crystal; system; method; remark; result
a free-standing (001) film of 6 cation layers cut from polar orthorhombic (Pca21) ZrO2; polar axis c, 1×2 cell, with 2 × (OH⁻ added on the positive face and H⁺ added on the negative face), doped with 2 La for Zr and 1 O vacancy per 53 Å² cell, dopants in the outermost cation layer at the polarization's positive face; PBEsol on r2SCAN+rVV10 geometries; not checked against measurements; reaction energy for La doping that consumes hexagonal La2O3 and yields monoclinic ZrO2 -0.681 eV per La
unsupported w-AlN(10-10) film (P6_3mc, 6 cation layers); 3×2 cell, bare, doped with 1 La for Al per 92 Å² cell, dopants in the middle layers; PBEsol on r2SCAN+rVV10 geometries; not checked against measurements; "solution energy (taking up rock-salt LaN and giving off wurtzite AlN) 2.692 eV per La; absolute difference in vacuum-level step between the doped and undoped films 0.11 eV"